interface between a-Si<sub>2</sub>Sm<sub>2</sub>O<sub>7</sub> and GaN by r2SCAN with hybrid band edges (remark: a learned potential made the glass; this method failed a lab check: barrier for electrons; 4f levels left out) → conduction band offset (Si<sub>2</sub>Sm<sub>2</sub>O<sub>7</sub> relative to GaN) 2.65 eV
HfN/GaSb(110) interface by r2SCAN with HSE06 band edges (remark: this method failed a lab check: a barrier's change between two contacts on one III–V crystal; this method failed a lab check: a barrier's change between two nitrides or other such compounds on Si or Ge) → Φ<sub>Bn</sub> 0.62 eV, Φ<sub>Bp</sub> -0.09 eV
PdSi/GaN(000-1) interface by r2SCAN with HSE06 band edges (remark: this method failed its lab check) → Φ<sub>Bn</sub> 1.29 eV, Φ<sub>Bp</sub> 1.86 eV
interface between a-La<sub>0.9</sub>Be<sub>0.1</sub>O<sub>1.45</sub> and 4H-SiC by r2SCAN with hybrid band edges (remark: a learned potential made the glass; this method failed a lab check: barrier for electrons) → conduction band offset (La<sub>0.9</sub>Be<sub>0.1</sub>O<sub>1.45</sub> relative to 4H-SiC) 0.24 eV
In(001) on a K<sub>2</sub>Se(111) substrate by r2SCAN+rVV10 with HSE06 band edges (remark: this method failed a lab check: a barrier's change between two metals on one substrate) → Φ<sub>Bn</sub> 0.59 eV, Φ<sub>Bp</sub> 2.37 eV
MnIr(110) on a hexagonal CdSe(11-20) substrate by r2SCAN+rVV10 with HSE06 band edges (remark: this method failed a lab check: a barrier's change between two metals on one substrate) → Φ<sub>Bn</sub> -0.39 eV, Φ<sub>Bp</sub> 1.85 eV
SiTe<sub>2</sub>(10-10) on a ZnSiAs<sub>2</sub>(110) substrate by r2SCAN+rVV10 with HSE06 band edges (remark: this method failed a lab check: a barrier's change between two metals on one substrate) → Φ<sub>Bn</sub> 1.26 eV, Φ<sub>Bp</sub> 0.43 eV
Cr(110) deposited on SnO(001) (litharge structure) by r2SCAN+rVV10 with HSE06 band edges → Φ<sub>Bn</sub> -0.15 eV
Au(001) deposited on HfO<sub>2</sub>(210) (polar orthorhombic hafnia structure) by r2SCAN+rVV10 with HSE06 band edges → Φ<sub>Bn</sub> 3.29 eV [observed: Au on HfO2: Schottky barrier for electrons 3.7 eV (film, internal photoemission)]
LaMg<sub>3</sub>(100) on an AlInP<sub>2</sub>(100) [zincblende (110)] substrate by r2SCAN+rVV10 with HSE06 band edges (remark: this method failed a lab check: a barrier's change between two metals on one substrate) → Φ<sub>Bn</sub> 1.01 eV, Φ<sub>Bp</sub> 1.18 eV
NiAl(110) on GaN(10−10) (wurtzite structure) by r2SCAN+rVV10 with HSE06 band edges → Φ<sub>Bn</sub> 1.33 eV
CoSi/Si(110) interface, with interfacial Sc by r2SCAN with HSE06 band edges (remark: this method failed its lab check) → Φ<sub>Bn</sub> 0.31 eV, Φ<sub>Bp</sub> 0.80 eV
Mo<sub>2</sub>C/InAlP<sub>2</sub>(110) interface by r2SCAN with HSE06 band edges (remark: this method failed a lab check: a barrier's change between two contacts on one III–V crystal; this method failed a lab check: a barrier's change between two nitrides or other such compounds on Si or Ge) → Φ<sub>Bn</sub> 0.83 eV, Φ<sub>Bp</sub> 1.40 eV
Nb<sub>2</sub>AlC(0001) on an As<sub>2</sub>Te<sub>3</sub>(100) substrate by r2SCAN+rVV10 with HSE06 band edges (remark: this method failed a lab check: a barrier's change between two metals on one substrate) → Φ<sub>Bn</sub> 0.52 eV, Φ<sub>Bp</sub> 0.14 eV
1L-PdSe<sub>2</sub> in contact with VN(100) by r2SCAN+rVV10 with HSE06 band edges (remark: this method failed a lab check: a barrier's change between two contacts, against spectra) → Φ<sub>Bn</sub> 0.511 eV, Φ<sub>Bp</sub> 1.734 eV
Sn_Si at the C49-TiSi<sub>2</sub>(010)/Si(001) interface, 1.69×10¹⁴ per cm² by HSE06 (remark: an idealized interface; the same calculation in r2SCAN failed its lab check) → barrier height for electrons (Φ<sub>B</sub>,n) 0.65 eV, Schottky barrier height for holes 0.50 eV
P6/mmm ScB2(11-20) on Cm AlGa3N4(010) [wurtzite (11-20)] by r2SCAN+rVV10 with HSE06 band edges (remark: this method failed a lab check: a barrier's change between two metals on one substrate) → Φ<sub>Bn</sub> 0.81 eV, Φ<sub>Bp</sub> 2.92 eV
Rh(001) deposited on ZnO(10−10) (wurtzite structure) by r2SCAN+rVV10 with HSE06 band edges → Φ<sub>Bn</sub> 0.48 eV
Re2P on ZnO(000-1) by r2SCAN with HSE06 band edges (remark: this method failed its lab check) → Φ<sub>Bn</sub> -0.08 eV, Φ<sub>Bp</sub> 2.58 eV
Zr<sub>2</sub>Ga/AlGaN<sub>2</sub>(000-1) interface by r2SCAN with HSE06 band edges (remark: this method failed its lab check) → Φ<sub>Bn</sub> 1.78 eV, Φ<sub>Bp</sub> 2.40 eV
AlB2-type YSi<sub>2</sub>(10-10) on a SiC(110) (F-43m) substrate by r2SCAN+rVV10 with HSE06 band edges (remark: this method failed a lab check: a barrier's change between two metals on one substrate) → Φ<sub>Bn</sub> 0.55 eV, Φ<sub>Bp</sub> 1.67 eV
Hf<sub>5</sub>Ga<sub>3</sub>/O-terminated diamond(111) interface by r2SCAN with HSE06 band edges (remark: this method failed its lab check) → Φ<sub>Bn</sub> 3.40 eV, Φ<sub>Bp</sub> 1.89 eV
interface between a-Nd<sub>2</sub>Zn<sub>2</sub>O<sub>5</sub> and Si by r2SCAN with hybrid band edges (remark: a learned potential made the glass; this method failed its lab check; 4f levels left out) → conduction band offset (Nd<sub>2</sub>Zn<sub>2</sub>O<sub>5</sub> relative to Si) 0.673 eV, valence band offset (Si relative to Nd<sub>2</sub>Zn<sub>2</sub>O<sub>5</sub>) 2.53 eV
AgMg(110) on Sr2TiO4(001) (K2NiF4 structure) by r2SCAN+rVV10 with HSE06 band edges → Φ<sub>Bn</sub> 0.37 eV
interface between a-Ta<sub>0.9</sub>Si<sub>0.1</sub>O<sub>2.45</sub> and Ge by r2SCAN with hybrid band edges (remark: a learned potential made the glass; this method failed its lab check) → conduction band offset (Ta<sub>0.9</sub>Si<sub>0.1</sub>O<sub>2.45</sub> relative to Ge) 1.651 eV, valence band offset (Ge relative to Ta<sub>0.9</sub>Si<sub>0.1</sub>O<sub>2.45</sub>) 3.52 eV
P63/mmc Mg(10-10) on Pmn21 Cu2HgSiSe4(110) by r2SCAN+rVV10 with HSE06 band edges (remark: this method failed a lab check: a barrier's change between two metals on one substrate) → Φ<sub>Bn</sub> -0.10 eV, Φ<sub>Bp</sub> 1.14 eV
Pt3Sn(111) on TiO2(001) (anatase structure) by r2SCAN+rVV10 with HSE06 band edges → Φ<sub>Bn</sub> 0.54 eV
hexagonal C(0001) on a tetragonal GeO<sub>2</sub>(100) substrate by r2SCAN+rVV10 with HSE06 band edges (remark: this method failed a lab check: a barrier's change between two metals on one substrate) → Φ<sub>Bn</sub> 0.00 eV, Φ<sub>Bp</sub> 3.75 eV
Sc<sub>5</sub>Si<sub>3</sub>/Si(111) interface, with interfacial Mo by r2SCAN with HSE06 band edges (remark: this method failed its lab check) → Φ<sub>Bn</sub> 0.31 eV, Φ<sub>Bp</sub> 0.81 eV
1L-MoSe<sub>2</sub> in contact with Pt(110) by r2SCAN+rVV10 with HSE06 band edges (remark: this method failed a lab check: a barrier's change between two contacts, against spectra) → Φ<sub>Bn</sub> 0.933 eV, Φ<sub>Bp</sub> 0.872 eV
IrO<sub>2</sub>(100) on a Si<sub>2</sub>N<sub>2</sub>O(010) substrate by r2SCAN+rVV10 with HSE06 band edges (remark: this method failed a lab check: a barrier's change between two metals on one substrate) → Φ<sub>Bn</sub> 5.07 eV, Φ<sub>Bp</sub> 1.58 eV
Pmmn RuB2(100) on R-3m KErS2(0001) by r2SCAN+rVV10 with HSE06 band edges (remark: this method failed a lab check: a barrier's change between two metals on one substrate; 4f levels left out) → Φ<sub>Bn</sub> 2.95 eV, Φ<sub>Bp</sub> 0.24 eV